DFT results

DFT (r2SCAN) predicts that Si on C's site next to interstitial F in 4H-SiC [P63mc] (4H polytype, charge +3, on the C site with 4 Si at 1.89 Å) (remark: such values missed their lab check; the frozen core may make Si's shifts 10 to 20% too large) has an initial-state Si 2p BE shift vs. pristine bulk (one atom, 0.9 Å from defect center) of 1.72 eV, an initial-state Si 2p BE shift vs. pristine bulk (one atom, 2.3 Å from defect center) of 2.32 eV, a Si 2p BE(defective) − BE(pristine), initial state only, 2-atom mean for the lower-valued of 2 kinds of site at 2.4 Å from the defect centre of 0.61 eV, an initial-state Si 2p core-level binding energy shift relative to the pristine crystal for an atom 2.4 Å from the defect center (higher value of 2 inequivalent site types at that distance) of 1.95 eV, a Si 2p BE(defective) − BE(pristine), initial state only, 2-atom mean for the lower-valued of 2 kinds of site at 3.4 Å from the defect centre of 1.02 eV and an initial-state Si 2p core-level binding energy shift relative to the pristine crystal for an atom 3.4 Å from the defect center (higher value of 2 inequivalent site types at that distance) of 1.27 eV.